| Formula | Space group | Case | Method | Result |
|---|---|---|---|---|
| Ga3AlP2As2 | R3m | - | DFT-PBE | a-axis lattice constant 3.976 angstrom; lattice constant c 38.98 angstrom; D$_{calc}$ 4.180 g/cm3; mean nearest-neighbour (NN) spacing 2.415 angstrom |
| TaWCo$_{6}$ | P$\bar{6}$m2 | +0.75% biaxial strain in the (0001) plane | DFT (LDA) | a-axis lattice constant 5.070 angstrom; lattice constant c 4.016 angstrom; D$_{calc}$ 13.34 g/cm3; mean nearest-neighbour (NN) spacing 2.446 angstrom; distance from tungsten to the closest atom in its first coordination shell 2.515 angstrom; longest W–neighbour distance in the first coordination sphere 2.536 angstrom |